rhombohedral ordered Ba0.5Ca0.5Te (R-3m, no. 166)
functional: r2SCAN+rVV10
pressure derivative of the band gap: -67.3 meV/GPa
calculated volumetric deformation potential of the energy gap: 2.46 eV
calculated slope of the minimum direct gap vs. ln(V/V0): 1.80 eV
inverse volume compressibility: 36.6 GPa

CaAgSb (P-62m)
functional: r2SCAN meta-GGA
interband contribution to ε2 at 3 eV: 18
interband contribution to ε2 at 5 eV: 5.2

monoclinic CdOsBr6 (C2/m, no. 12)
functional: r2SCAN+rVV10
density of states effective mass of holes: 6.3 m_0
VB effective density of states at room temperature: 3.9e+20 per cm³
energy separation to the next valence band of the same spin: 0.34 eV

CaRh2Sb2 (P4/nmm)
functional: r2SCAN meta-GGA
Fermi-level density of states: 0.51 per eV per atom

orthorhombic Ni5Pt6Zn (Cmmm, no. 65)
functional: r2SCAN meta-GGA
absolute value of the spin moment μS at the Pt site (SOC included): 0.31 μ_B
total spin magnetic moment with spin-orbit coupling: 6.15 μB per formula unit

orthorhombic Rh2Pt (Pnma, no. 62)
functional: r2SCAN meta-GGA
Rh 4d PDOS at EF (states/eV/Rh atom): 1.65
Pt 5d PDOS at EF (states/eV/Pt atom): 1.08

CsOH·3H2O (P21/c)
functional: r2SCAN+rVV10
Vzz at the Cs nucleus: 5.44 ×10²¹ V/m²
EFG asymmetry parameter η at the Cs site: 0.45
magnitude of CQ(Cs): 0.451 MHz
frequency of the uppermost Cs NQR line: 0.095 MHz

tetragonal La2Rh4GaSb3 (P-4m2, no. 115), 121Sb nuclear gamma resonance (NGR) spectrum
functional: r2SCAN meta-GGA
average Mössbauer isomer shift (IS) referenced to InSb: 2.11 mm/s

tetragonal U2Co3BeSi4 (P-4m2, no. 115)
functional: r2SCAN meta-GGA
⟨q_Bader⟩(U): 1.55 e
⟨q_Bader⟩(Co): -0.89 e
⟨q_Bader⟩(Be): 1.39 e
⟨q_Bader⟩(Si): -0.46 e

Nb3Ga2 (P4/mbm)
functional: r2SCAN meta-GGA
ρλ along the worst axis: 25.4 ×10⁻¹⁶ Ω m²

orthorhombic Y2Si (Cmcm, no. 63)
functional: r2SCAN meta-GGA
Y 4d PDOS at EF (states/eV/Y atom): 0.34
Si 3p PDOS at EF (states/eV/Si atom): 0.052

Ca3Fe2Ge3O12 (Ia-3d)
functional: r2SCAN+U
Vzz at the Ca nucleus: -2.30 ×10²¹ V/m²
EFG asymmetry parameter η at the Ca site: 0.04
magnitude of CQ(Ca): 2.27 MHz
frequency of the uppermost Ca NQR line: 0.487 MHz
Vzz at the Fe nucleus: 1.59 ×10²¹ V/m²
EFG asymmetry parameter η at the Fe site: 0.00